Simulation summary

Crystal & Space group & System & Method & Remark & Result \\
\hline
vacant C site near the interface of Al2O3 on 4H-SiC(0001) & - & within the 4H-SiC layer, 1.4 Å from its Si-polar (0001) face adjoining Al2O3 at interface 1, site bonded to 4 Si & HISS & one site in one model; shallow levels aren't counted; the defect moves or rebonds away from this site & thermodynamically stable charge state with EF at the 4H-SiC valence band maximum 4 e; stable charge state at the CBM of 4H-SiC -2 e \\
amorphous InGaZnO_x (In/Ga/Zn molar ratio 5/1/6) & - & O atom (bonded to 2 In and 2 Zn; to 1 In and 3 Zn without the defect; 2.58 Å from the defect) at an O vacancy holding one H (charge +1; as H on metal; the missing O was bonded to 1 In and 2 Zn; nearest metals Zn at 1.9 Å, Zn at 2.0 Å, In at 2.3 Å, Zn at 2.8 Å and Zn at 3.1 Å) & DFT-r2SCAN & not checked against measurements; a learned potential made the glass; includes a lasting rearrangement of the glass; without the cell's charged background, about 0.2 eV higher per unit of positive charge; with the core hole its sign may differ & O 1s BE shift (initial state only) vs. mean O BE of the defect-free film 0.00 eV; O 1s BE shift (initial state only, same atom, defective minus pristine) 0.07 eV \\
aqueous reaction of water with the InAs model cluster In(OH)2(H2O)-AsH2 that breaks the In–As bond & - & no extra explicit H2O, [etchant] = 1 M, hydrolytic pathway & r2SCAN-D4/SMD//B3LYP-D4 & this method missed its lab check; the change with temperature is unreliable; the metal has fewer neighbors than in many solids, so may react far more easily than its film; the metal may hold too few waters; ωB97M-V's barriers on metals are below measured ones & log10 of the Eyring rate constant per bond (s⁻¹) in pure water at 80 °C -2.3; log10 of the Eyring rate constant per bond (s⁻¹) in pure water at 160 °C -0.4 \\
Mo3Al & Pm-3n & free-standing 1.42 nm thick (100) film, 11 atomic layers, both faces Al/Mo-terminated & PBEsol + non-self-consistent spin-orbit coupling on rescaled r2SCAN geometries & - & N(EF) 0.589 states/(eV atom) \\
clean Al(111) + 7.3 Br/nm² & - & recoil ejection of AlBr2 from the surface, COM kick to AlBr2 along the outward normal, 2 Al-Br bonds to slab, group's Al at depth 1.27 Å from topmost atom, A_cell = 0.83 nm², T = 0 K & r2SCAN molecular dynamics & not checked against measurements & outward translational energy of desorbed AlBr3 (estimated, 3.434 eV recoil) 0.02 eV; outward translational energy of desorbed AlBr3 (estimated, 3.623 eV recoil) 0.06 eV; outward translational energy of desorbed AlBr3 (estimated, 3.891 eV recoil) 0.11 eV; outward translational energy of desorbed AlBr3 (estimated, 4.105 eV recoil) 0.15 eV; outward translational energy of desorbed AlBr3 (estimated, 4.38 eV recoil) 0.32 eV; outward translational energy of desorbed AlBr3 (estimated, 4.725 eV recoil) 0.62 eV \\
decomposition of adsorbed CCCH2CH2CH(O)CO to adsorbed CCCH2CH2CHO and adsorbed CO on the Ir(100) surface & - & - & rev-vdW-DF2 & this method missed its lab check & ETS − EIS, with the adsorbed reactant as initial state 0.58 eV \\
HfO2 on (001)-oriented Si & - & Si atom (bonded to 1 O at 1.72 Å and 2 Si at 2.40 to 2.42 Å; 2.1 Å from the defect's centre; 0.3 Å into the Si from the interface) at an O vacancy with added 2 H (charge +2; 1.4 Å into the amorphous HfO2 from the interface) in a stack & r2SCAN ΔSCF on HSE06 geometries & atoms' shifts narrowly missed their lab check; one small model of the interface; the passivant doesn't stay bonded at the defect; the frozen core made Si's shifts 12% too large in test molecules & defect-induced shift in the Si 2p binding energy of the same atom -0.56 eV \\
α-As2Te3 & - & Pt_i & DFT-HSE06 & - & nearest-neighbour distance dNN of Pt (neighbour: As), charge +3 2.46 angstrom; nearest-neighbour distance dNN of Pt (neighbour: As), charge 0 2.47 angstrom \\